Computed values

We ran GGA-PBE on cubic boron arsenide (space group F-43m, #216) (-1.2% biaxial strain in the (111) plane) and found that its hole mass (harmonic mean over directions) is 0.236 m_e, its energy relative to the unstrained cell is 4.480 meV/atom and its mean in-plane stress, positive in tension is -4.370 GPa.
When rhombohedral scandium aluminum nitride (ScAlN2) (space group R-3m, #166) (+1.6% biaxial strain in the (0001) plane) is calculated with GLLB-SC, the hole mass (harmonic mean over directions) is 0.567 m_e.
We ran mBJ on trigonal gallium aluminum antimonide (GaAl3Sb4) (space group P3m1, #156) and found that its hole mass (harmonic mean over directions) is 0.215 m_e.
We ran GGA-PBEsol on CaMg2N2 (space group P-3m1) and found that its hole mass (harmonic mean over directions) is 0.456 m_e.
We ran GGA-PBE on chalcopyrite-type LiPN2 (+2% uniaxial strain along [100], other dimensions held) (remark: doubtful) and found that its hole mass (harmonic mean over directions) is 1.243 m_e.
When tetragonal sodium mercury iodide (Na2HgI4) (space group P-42m, #111) is calculated with r2SCAN meta-GGA, the hole mass (harmonic mean over directions) is 1.105 m_e.
When trigonal indium aluminum nitride (InAlN2) (space group P3m1, #156) is calculated with GGA-PBE, the hole mass (harmonic mean over directions) is 0.421 m_e.
When zinc-blende ZnS (space group F-43m) (-1.5% biaxial strain in the (001) plane) is calculated with WC, the hole mass (harmonic mean over directions) is 0.364 m_e. Experiment gives unstrained ZnS (zincblende, F-43m) a hole mass of 0.59 m_e (300 K).
When zinc-blende aluminum antimonide (+2.25% uniaxial strain along [111]) is calculated with DFT-LDA, the hole mass (harmonic mean over directions) is 0.161 m_e. In experiments on unstrained AlSb (zincblende, F-43m), the hole mass is 0.4 m_e (300 K).
When tetragonal gallium indium nitride (GaInN2) (space group P-4m2, #115) is calculated with WC (remark: doubtful: the gap is so narrow that the bands may be inverted), the hole mass (harmonic mean over directions) is 0.104 m_e.
When rock-salt sodium bromide (space group Fm-3m, #225) is calculated with r2SCAN meta-GGA, the hole mass (harmonic mean over directions) is 1.014 m_e.
When hexagonal sodium antimonide is calculated with GGA-PBEsol, the hole mass (harmonic mean over directions) is 0.180 m_e, the shear modulus (Hill average) is 12.72 GPa, the Young's modulus (Hill average) is 31.61 GPa, the elastic constant C11 is 43.29 GPa and the elastic constant C12 is 15.55 GPa.